Compound; Space group; System; Functional; Remark; Result; observed
orthorhombic Cs4Ge2Cl4IBr3; Amm2; -; MGGAC; -; "directionally averaged hole effective mass (harmonic mean) 0.311 m_0; median optical transition energy E_med 7.199 eV"; -
3R-MoSe2; -; -1% uniaxial deformation along [0001]; GFN1-xTB (tight binding); doubtful: it relaxed to a cell whose proportions differ from the given one's by over 8%; "directionally averaged hole effective mass (harmonic mean) 1.115 m_0; energy difference ΔE with respect to the unstrained lattice 0.411 meV per atom; longitudinal stress in uniaxial tension (+) or compression (−) -0.689 GPa"; MoSe2 (phase not stated): hole mass 0.67 m_e (monolayer, spin-resolved, lighter of two spin-split valence bands)
rhombohedral BiAt3; R-3; -; LDA; doubtful; directionally averaged hole effective mass (harmonic mean) 1.213 m_0; -
hexagonal NaInSbH; P63mc; -; r²SCAN-L; -; directionally averaged hole effective mass (harmonic mean) 0.208 m_0; -
SnSi5C6; R3; -2% uniaxial strain along [0001]; GFN1-xTB (tight binding); -; "directionally averaged hole effective mass (harmonic mean) 0.988 m_0; energy difference ΔE with respect to the unstrained lattice 6.025 meV per atom; longitudinal stress in uniaxial tension (+) or compression (−) -8.360 GPa"; -
Sc3GaAl2N6; Cm; -0.8% uniaxial strain along [001]; PBEsol; -; "directionally averaged hole effective mass (harmonic mean) 0.564 m_0; energy difference ΔE with respect to the unstrained lattice 0.638 meV per atom; longitudinal stress in uniaxial tension (+) or compression (−) -1.974 GPa"; -
2H-SnS2; P-3m1; -; rev-vdW-DF2; -; directionally averaged hole effective mass (harmonic mean) 0.773 m_0; -
beta-GaS; P63/mmc; -0.75% uniaxial deformation along [11-20]; r²SCAN+D4; -; directionally averaged hole effective mass (harmonic mean) 0.552 m_0; -
triclinic CoRh3As4P4; P1; -; rev-vdW-DF2; -; directionally averaged hole effective mass (harmonic mean) 0.230 m_0; -
BaSr3Ti4O12; Amm2; on the lattice of BaSr3Zr4O12; r²SCAN; doubtful; directionally averaged hole effective mass (harmonic mean) 1.361 m_0; -
rhombohedral ZnSnS3; R-3; -; LDA; -; directionally averaged hole effective mass (harmonic mean) 0.505 m_0; -
Li2HgSiS3Se; Cm; -; BEEF-vdW; -; directionally averaged hole effective mass (harmonic mean) 1.536 m_0; -
InAl2As3; Cc; -; PBEsol; -; "directionally averaged hole effective mass (harmonic mean) 0.171 m_0; median optical transition energy E_med 3.951 eV"; -
tetragonal ZnAc2O4; I4/mmm; (001) biaxial strain, ε = -1%; PBEsol; -; "directionally averaged hole effective mass (harmonic mean) 0.675 m_0; energy difference ΔE with respect to the unstrained lattice 2.496 meV per atom; average of the two in-plane principal stresses (tension taken as positive) -2.622 GPa"; -
triclinic B7N3Sb2As2; P1; -; r²SCAN; -; "directionally averaged hole effective mass (harmonic mean) 0.396 m_0; median optical transition energy E_med 5.856 eV"; -
monoclinic C6N6O3; P21; -; r²SCAN+D3(BJ); doubtful; directionally averaged hole effective mass (harmonic mean) 7.977 m_0; -
monoclinic ZnCdSe4; P21/c; -; r²SCAN; -; directionally averaged hole effective mass (harmonic mean) 0.406 m_0; -
LaY2In3Se6; C2/c; -; r²SCAN; -; "directionally averaged hole effective mass (harmonic mean) 0.258 m_0; energy measured from that of the C2/m ordering with an unlike-pair fraction of 67% -0.427 meV per atom"; -
orthorhombic AgAlSe2; Ibam; -; LDA; -; directionally averaged hole effective mass (harmonic mean) 1.079 m_0; -
C7H5NO5; P-1; +1.6% biaxial strain in the (100) plane, other dimensions held; r²SCAN+D3(BJ); -; directionally averaged hole effective mass (harmonic mean) 3.222 m_0; -
monoclinic WMoSSe3; Pm; -1.6% uniaxial deformation along [010]; r²SCAN+D3(BJ); -; "directionally averaged hole effective mass (harmonic mean) 0.883 m_0; energy difference ΔE with respect to the unstrained lattice 3.346 meV per atom; longitudinal stress in uniaxial tension (+) or compression (−) -3.330 GPa"; -
triclinic Cd2Mn2SSe3; P1; -; TPSS; -; "directionally averaged hole effective mass (harmonic mean) 0.672 m_0; maximum spin magnetic moment on a single atom 4.303 Bohr magnetons"; -
MgVO2; C2/m; -; r²SCAN; doubtful; directionally averaged hole effective mass (harmonic mean) 2.964 m_0; -
orthorhombic SbGaO3; Pnma; cell parameters taken from SbInO3; PBEsol; doubtful; directionally averaged hole effective mass (harmonic mean) 1.236 m_0; -